DFT results

[optB86b-vdW] GaCu3TiTa (Amm2) (remark: doubtful: it includes the strain energy of another functional's geometry): energy of mixing from Ti2Cu3Ga and Ta2Cu3Ga in the Cmmm structure = 16.42 meV/atom
[vdW-DF-C09] Ga2Cu6TiTa3 (Cm) (remark: doubtful: it includes the strain energy of another functional's geometry): energy of mixing from Ti2Cu3Ga and Ta2Cu3Ga in the Cmmm structure = 9.670 meV/atom